DFT results

second intermediate in the aqueous cleavage of the Si-N bond of Si(CH3)(NH2)2-NHSiH3 (a cluster model of SiCN) by acid hydrolysis with H3O⁺, 3 further explicit waters, etchant at 1 mol/L, associative path; at this point: adduct by B3LYP-D4/C-PCM => distance between the central Si and the leaving N 1.742 Å, Si–O distance to the incoming group 1.809 Å, new bond–leaving group bond angle 91 °
single Rh adatom on Rh(111) with 1/4 ML of adsorbed Cl by PBEsol (remark: not checked against measurements; the added element's arrangement is assumed) => activation energy for adatom hopping along the easiest direction 0.456 eV
Ti on Mo's site beside O on S's site in free-standing monolayer 2H-MoS2 by HSE06 (remark: such sites, shapes and spins missed their lab check) => μ_spin, net, at charge +1 1 μ_B, separation between the Ti atom and its closest neighbour, O, for q = +1 1.93 Å, Bader charge of the Ti atom in charge state +1 1.83 e, separation between the O atom and its closest neighbour, Ti, for q = +1 1.93 Å, Bader charge of the O atom in charge state +1 -1.13 e, separation between the Ti atom and its closest neighbour, O, for q = 0 1.95 Å
amorphous InZnO_x (In/Zn = 1/5), O atom (bonded to 1 In and 3 Zn; 2.73 Å from the defect) at interstitial H (charge -1; as H on metal; nearest metals Zn at 1.6 Å, In at 2.1 Å, Zn at 2.6 Å, Zn at 3.2 Å and Zn at 3.2 Å) by r2SCAN (remark: such values missed their lab check; a learned potential made the glass; usually not the lowest form at this charge) => electric quadrupole coupling constant C_Q of the O-17 nucleus 1.93 MHz, asymmetry parameter of the nuclear quadrupole interaction 0.72